Calculations on C2 on Ru(10-11) with rev-vdW-DF2 yield an adsorbate net charge from Bader charge analysis of -1.00 e, a work function change upon adsorption at one adsorbate per 0.93 nm² of 0.09 eV and a maximum harmonic vibrational wavenumber of the adsorbate of 1103 cm⁻¹.

Calculations on N2O adsorbed on Mo(110), with half a layer of O in threefold hollows (2×1) (coverage 0.89 per nm², intact) with r²SCAN+rVV10 (remark: at best metastable, as a reacted form is lower in r2SCAN+rVV10) yield a Q_Bader(adsorbate), net of -1.34 e and a work function change upon adsorption of 0.44 eV.